Nb2Co2In in P4/mbm | GGA-PBEsol | formation energy from the elements -0.17 eV atom⁻¹
Mg5RhAg in P4/mmm, neutral Mg vacancy (11-fold site), 28-atom cell | HSE | density of electronic states g(E) within roughly 0.4 eV on either side of the Fermi level 0.333 states/eV per atom
AgAuSn in F-43m | GGA-PBEsol | incompressibility 90 GPa
Li2TlI3 in P-4m2, neutral I self-interstitial (I_i), 48-atom supercell | r²SCAN | net spin magnetic moment per cell 1 μB | largest local spin magnetic moment μ_spin 0.313 μB
MgCu2SiS4 in Pmn21, substitutional Ge impurity at the Si site (Ge_Si), 1-in-4 replacement | GGA-PBEsol | substitution energy 0.93 eV
zircon (ZrSiO4), substitutional H impurity at the O site (H_O), 1-in-24 replacement | WC (remark: doubtful: it includes the strain energy of another functional's geometry) | substitution energy 6.48 eV
Ta4Cr9 in R-3m, neutral C interstitial defect (C_i), Cr-rich case, periodic cell with 52 atoms | HSE (remark: doubtful: it includes the strain energy of another functional's geometry) | E_form -0.04 eV
PoHgSe2 in C2/m, nanosheet, number of layers: 1 | HSE06+D3 | electron effective mass 0.32 m_e
YBiNb2O8 in I-4 | rSCAN (remark: doubtful: it includes the strain energy of another functional's geometry) | formation energy from the elements -2.82 eV atom⁻¹
Pb2CdSSe2 in Imm2, neutral Se-on-S antisite (Se_S), 30-atom supercell, referenced to the pure elements | SevenNet-l3i5 (machine-learned potential) | E_form -0.05 eV
AgBi3O4Br2 in Amm2 | GGA-PBEsol (remark: without LO-TO splitting) | highest optical phonon frequency at Γ 543 cm-1
ordered Mg0.8Zn0.2Se in R3m, (11-20) face, 8.3 Å thick film | HSE | specific surface energy 0.45 J m-2
glaserite-type K3NaMo2O8 in P-3m1, substitutional N impurity at the O site (N_O) (3-fold site), 1-in-24 replacement | HSE | substitution energy 5.29 eV
ScSbS3 in P21/m, sheet, 2 layers | rev-vdW-DF2 | electron affinity χ 4.98 eV
Hf3Si2 in P4/mbm, neutral Hf self-interstitial (Hf_i), Hf-rich case, periodic cell with 30 atoms | GGA-PBEsol | E_form 5.54 eV
Mg2AuAg in P4/mmm, neutral Ag vacancy (V_Ag), 32-atom supercell, referenced to the pure elements | PET-OMat-S (machine-learned potential) | E_form 0.62 eV
Zn2SnSiP4 in I-4 | HSE | theoretical largest Eg near the Fermi energy 1.964 eV | theoretical highest occupied to lowest unoccupied eigenvalue gap 1.964 eV
MgAg2Cu in I-4m2 | HSE | density of electronic states g(E) within roughly 0.4 eV on either side of the Fermi level 0.241 states/eV per atom
Sc5Ru4Rh in P4/mmm | r²SCAN | lattice constant a 3.197 angstrom | cell parameter along the c axis 15.97 angstrom
HfV3In2C2 in P3m1, (11-20) face, 4.6 Å thick film | HSE (remark: doubtful: it includes the strain energy of another functional's geometry) | specific surface energy 1.97 J m-2
Ta3Mo in I4/mmm | PET-OMAD-S (machine-learned potential) | cell volume per atom 17.0 Å³ per atom
NiGeO3 in R-3, (0001) face, 9.1 Å thick film | vdW-DF-cx | E_vac − E_VBM 4.98 eV
Sc2Ga3AlN6 in C2/m, (100) surface, 9.1 Å film | GGA-PBEsol | electron affinity χ 3.15 eV
Y3PdAuAgIn3 in P3, neutral Y-on-In antisite (Y_In), 27-atom supercell, referenced to the pure elements | HSE (remark: doubtful: it includes the strain energy of another functional's geometry) | E_form 0.99 eV